Computed values

[PBEsol] ScNiC2, (100) slab, about 8 Å thick, with Cu for the outermost Ni: E_vac − E_F = 3.87 eV
[HSE06] BaCa2Mg2In2(11-20) slab (R-3m), 10.2 Å film: E_vac − E_F = 3.25 eV
[PBEsol+SOC] MoIr, (110) slab, about 10 Å thick ({100} on the underlying cubic axes), with Co for the outermost Ir: E_vac − E_F = 4.30 eV
[optB88-vdW] Y2RhSn(0 1 0) slab (P2_1/m), 7.7 Å film: E_vac − E_F = 3.59 eV
[HISS] Li2CuSn2, (001) film, about 10 Å thick, with Ag for the outermost Li: E_vac − E_F = 4.59 eV
[PBEsol] WB2(11-20) slab (R-3m), 7.5 Å film: E_vac − E_F = 4.98 eV
[HSE06] MgScNi, (001) film, about 8 Å thick (on the ordered crystal's own axes), with Zn for the outermost Mg: E_vac − E_F = 3.48 eV
[r2SCAN+D3(BJ)] La2RhPtP2(11-20) slab (P-6m2), 8.3 Å film: E_vac − E_F = 3.63 eV
[BEEF-vdW] SrMg2InSn(1 0 0) slab (I4mm), 4.7 Å film: E_vac − E_F = 3.59 eV
[HSE12s] WCoGe (P-62m), (10-10) surface, 20.7 Å film: E_vac − E_F = 4.48 eV
[LDA] BaCu2In (R-3m), (11-20) surface, 9.0 Å film: E_vac − E_F = 3.37 eV
[PBEsol] BaSrIrGa(11-20) slab (R3m), 8.7 Å film: E_vac − E_F = 2.89 eV
[r2SCAN] MnFeSi2 (P21), (100) surface, 13.3 Å film (remark: doubtful): E_vac − E_F = 4.28 eV
[r2SCAN] YScFe2CGe2(0 1 0) slab (Cm), 3.9 Å film: E_vac − E_F = 4.23 eV
[vdW-DF2] TaIr5 (Cmmm), (010) surface, 11.6 Å film: E_vac − E_F = 5.39 eV
[HSE06] FeCo3Ni2(11-20) slab (P3m1), 3.7 Å film (remark: doubtful): E_vac − E_F = 4.07 eV
[rVV10] GaSnTe (R-3m), two-dimensional (2D) nanosheet, 1 layer: E_vac − E_F = 4.56 eV
[r2SCAN] UBiTe(1 0 0) slab (P4/nmm), 4.3 Å film: E_vac − E_F = 4.29 eV
[vdW-DF2] NbO2(0 1 0) slab (P-1), 8.6 Å film: E_vac − E_F = 4.99 eV
[WC] ordered In0.5Ga0.5Bi, (110) slab, about 13 Å thick (on the ordered crystal's own axes): E_vac − E_F = 4.07 eV
[r2SCAN+rVV10] RuRh3 (I4/mmm), (100) surface, 3.8 Å film: E_vac − E_F = 5.10 eV
[r2SCAN] Zr6C2N, (101) film, about 10 Å thick ({301} on the underlying tetragonal axes), with Si for the outermost C: E_vac − E_F = 4.77 eV
[r2SCAN+rVV10] La6Co2Pd (P-31m), (11-20) surface, 10.4 Å film: E_vac − E_F = 2.67 eV
[PBEsol] PuB12(0 0 1) slab (Fm-3m), 11.1 Å film: E_vac − E_F = 5.17 eV